PBEsol with a finer k-mesh on r²SCAN+rVV10 geometries gives the TaC/Ga₀.₆₇Sc₀.₃₃N/TaC stack in short circuit ((0001)-oriented wurtzite film, Ta-terminated (111) electrodes) (tFE = 8 cation layers, ordered alloy (minority-cation zigzag chains), B1-TaC strained to match the FE, single domain, abrupt electrode/FE interfaces) (remark: the same calculation in HSE06 missed its lab check; a band edge may be pinned at the Fermi level) an EC − EF at the interface that the polarisation points away from of 1.03 eV, an n-type SBH (polarization into the interface) of 0.24 eV, a hole barrier height for polarization directed away from the interface of 1.99 eV and a hole barrier height for polarization directed toward the interface of 2.78 eV.
PBEsol on r²SCAN+rVV10 geometries gives a shorted FeCAP made of (001)-oriented Pca21 HfO₂ and (111)-oriented, titanium-terminated TiN electrodes (8 cation planes thick, rock-salt TiN strained to fit the film, abrupt single-domain model, polarization counted from cubic fluorite, with 1/2 O removed and 1/2 F added for each outermost cation at its top interface, polarized away from the top interface) (remark: the same calculation in HSE06 missed its lab check) an EC − EF at the interface that the polarisation points away from of 1.14 eV, an n-type SBH (polarization into the interface) of 1.12 eV, a hole barrier height for polarization directed away from the interface of 3.24 eV and a hole barrier height for polarization directed toward the interface of 3.27 eV.
RPBE on r²SCAN+rVV10 geometries gives the Ir(111)/Pca2_1-Hf₀.₅Zr₀.₅O₂(111)/Ir(111) junction in short circuit (6 cation planes thick, ordered alloy, fcc Ir strained to fit the film, abrupt single-domain model, polarization counted from cubic fluorite, with 1/2 O added and 1/2 H added for each outermost cation at its top interface, polarized away from the top interface) (remark: the same calculation in HSE06 missed its lab check) an EC − EF at the interface that the polarisation points away from of 2.32 eV, an n-type SBH (polarization into the interface) of 2.09 eV, a hole barrier height for polarization directed away from the interface of 1.82 eV and a hole barrier height for polarization directed toward the interface of 2.05 eV.
LDA on r²SCAN+rVV10 geometries gives a shorted FeCAP made of (001)-oriented Pca21 Hf₀.₅Zr₀.₅O₂ and (111)-oriented, titanium-terminated TiN electrodes (N = 8 cation planes, ordered alloy, strained rock-salt TiN fitted to the film, atomically sharp single-domain model, polarization referenced to cubic fluorite, W replacing the electrode metal in the plane touching the top interface, polarization directed away from the top interface) (remark: the same calculation in HSE06 missed its lab check; the film became distorted at an interface) an EC − EF at the interface that the polarisation points away from of 1.06 eV, an n-type SBH (polarization into the interface) of 0.29 eV, a hole barrier height for polarization directed away from the interface of 2.89 eV and a hole barrier height for polarization directed toward the interface of 3.66 eV.
PBEsol with a finer k-mesh on r²SCAN+rVV10 geometries predicts that the HfN/ZnO/HfN stack in short circuit ((0001)-oriented wurtzite film, Hf-terminated (111) electrodes) (8 cation planes across the film, misfit taken up by straining the rock-salt HfN, single-domain configuration) (remark: the same calculation in HSE06 missed its lab check; an interface reacted; sensitive to the k-mesh; a band edge is near the Fermi level in r2SCAN+rVV10, so carriers may spill into the film) has an EC − EF at the interface that the polarisation points away from of -0.51 eV, an n-type SBH (polarization into the interface) of -0.44 eV, a hole barrier height for polarization directed away from the interface of 1.22 eV and a hole barrier height for polarization directed toward the interface of 1.15 eV.
HSE06 band edges on the r²SCAN+rVV10 line-up predicts that (111)-oriented polar orthorhombic HfO₂ (space group Pca2_1) between short-circuited (0001)-oriented ruthenium electrodes (6 cation planes thick, hcp Ru strained to fit the film, abrupt single-domain model, polarization counted from cubic fluorite, with 1/2 O removed for each outermost cation at its top interface, polarized away from the top interface) (remark: this method missed its lab check) has an EC − EF at the interface that the polarisation points away from of 2.36 eV, an n-type SBH (polarization into the interface) of 2.74 eV, a hole barrier height for polarization directed away from the interface of 3.76 eV and a hole barrier height for polarization directed toward the interface of 3.37 eV.
HSE06 band edges on the r²SCAN+rVV10 line-up gives a shorted capacitor of polar (Pca21) Hf0.5Zr0.5O2 (001) on Ti-ended TiN(111) and under Nb-ended NbN(111) (8 cation planes thick, ordered alloy, rock-salt TiN and rock-salt NbN strained to fit the film, abrupt single-domain model, polarization counted from cubic fluorite, polarized toward the top interface) (remark: this method missed its lab check; an electrode reconstructed; electrons in the film probably pin an interface's barrier) an EC − EF at the interface that the polarisation points away from of 1.29 eV, an n-type SBH (polarization into the interface) of 0.74 eV, a hole barrier height for polarization directed away from the interface of 4.46 eV and a hole barrier height for polarization directed toward the interface of 5.01 eV.
PBEsol on r²SCAN+rVV10 geometries gives a shorted FeCAP made of (001)-oriented Pca21 Hf₀.₅Zr₀.₅O₂ and (100)-oriented, oxygen-terminated RuO₂ electrodes (8 cation planes thick, ordered alloy, rutile RuO2 strained to fit the film, abrupt single-domain model, polarization counted from cubic fluorite, with 1/2 O removed for each outermost cation at its top interface, polarized away from the top interface) (remark: the same calculation in HSE06 missed its lab check; sensitive to spin) an EC − EF at the interface that the polarisation points away from of 1.83 eV, an n-type SBH (polarization into the interface) of 1.47 eV, a hole barrier height for polarization directed away from the interface of 2.20 eV and a hole barrier height for polarization directed toward the interface of 2.55 eV.
r²SCAN+rVV10 predicts that an MFM capacitor at 0 V (ferroelectric: tetragonal P4mm BaTiO₃ (001), both electrodes: Al (001)) (16 cation planes thick, ending in TiO2 below and BaO above, fcc Al strained to fit the film, started as one domain, polarized away from the top interface) (remark: the same calculation in HSE06 missed its lab check; an electrode reconstructed; carriers spilled into the film in r2SCAN+rVV10, so barriers and fields reflect a pinned band edge, not the interface) has an EC − EF at the interface that the polarisation points away from of -0.41 eV, an n-type SBH (polarization into the interface) of -0.12 eV, a hole barrier height for polarization directed away from the interface of 2.63 eV and a hole barrier height for polarization directed toward the interface of 2.34 eV.
spin-polarized r²SCAN+rVV10 on geometries relaxed without spin gives a shorted capacitor of wurtzite ZnO (0001) between Ti(0001) electrodes (8 cation planes thick, hcp Ti strained to fit the film, single domain) (remark: the same calculation in HSE06 missed its lab check; an electrode reconstructed; an interface reacted; carriers spilled into the film in r2SCAN+rVV10, so barriers and fields reflect a pinned band edge, not the interface) an EC − EF at the interface that the polarisation points away from of -0.87 eV, an n-type SBH (polarization into the interface) of -0.19 eV, a hole barrier height for polarization directed away from the interface of 2.06 eV and a hole barrier height for polarization directed toward the interface of 1.38 eV.
r²SCAN+rVV10 gives a shorted capacitor of wurtzite Ga0.67Sc0.33N (0001) between W-ended WN(0001) electrodes (8 cation planes thick, ordered alloy with zigzag chains of the rarer cation, NiAs-type WN strained to fit the film, single domain) (remark: the same calculation in HSE06 missed its lab check; an interface reacted) an EC − EF at the interface that the polarisation points away from of 1.07 eV, an n-type SBH (polarization into the interface) of 1.10 eV, a hole barrier height for polarization directed away from the interface of 2.38 eV and a hole barrier height for polarization directed toward the interface of 2.35 eV.
r²SCAN+rVV10 gives a shorted capacitor of polar (Pca21) HfO2 (001) between Mo(110) electrodes (8 cation planes thick, bcc Mo strained to fit the film, abrupt single-domain model, polarization counted from cubic fluorite, with 1/2 O added for each outermost cation at its top interface, polarized toward the top interface) (remark: the same calculation in HSE06 missed its lab check) an EC − EF at the interface that the polarisation points away from of 1.84 eV, an n-type SBH (polarization into the interface) of 1.66 eV, a hole barrier height for polarization directed away from the interface of 3.11 eV and a hole barrier height for polarization directed toward the interface of 3.29 eV.
r²SCAN+rVV10 gives the Pt(110)/P21/c-HfO₂(001)/Pt(110) heterostructure in short circuit (film of 8 cation layers held to the polar phase's cell, 2-fold axis a along the polar phase's long axis, face-centred cubic Pt in-plane strained to the film, abrupt, single domain) (remark: the same calculation in HSE06 missed its lab check; the electrode is strained by up to 6.2%; an electrode reconstructed) an interfacial EC − EF (top and bottom average) of 2.25 eV and a p-type SBH (average of both contacts) of 2.38 eV.
PBEsol on r²SCAN+rVV10 geometries predicts that an MFM capacitor of tetragonal (P4mm) PbZr₀.₅Ti₀.₅O₃ (001) with its TiC(001) top and bottom electrodes shorted (16 cation planes thick, ending in (Zr,Ti)O2 below and PbO above, ordered alloy, rock-salt TiC strained to fit the film, abrupt single-domain model, polarized away from the top interface) (remark: the same calculation in HSE06 missed its lab check; the electrode is strained by up to 7.7%; carriers spilled into the film in r2SCAN+rVV10, so barriers and fields reflect a pinned band edge, not the interface) has an EC − EF at the interface that the polarisation points away from of 1.32 eV, an n-type SBH (polarization into the interface) of -0.12 eV, a hole barrier height for polarization directed away from the interface of 1.10 eV and a hole barrier height for polarization directed toward the interface of 2.54 eV.
RPBE on r²SCAN+rVV10 geometries predicts that the Pt(111)/Pca2_1-Hf₀.₅Zr₀.₅O₂(111)/Pt(111) junction in short circuit (6 cation planes thick, ordered alloy, fcc Pt strained to fit the film, abrupt single-domain model, polarization counted from cubic fluorite, with Nb in place of all the outermost cations and 1/2 O added for each outermost cation at its top interface, polarized away from the top interface) (remark: the same calculation in HSE06 missed its lab check; an electrode reconstructed) has an EC − EF at the interface that the polarisation points away from of 1.78 eV, an n-type SBH (polarization into the interface) of 2.18 eV, a hole barrier height for polarization directed away from the interface of 2.32 eV and a hole barrier height for polarization directed toward the interface of 1.92 eV.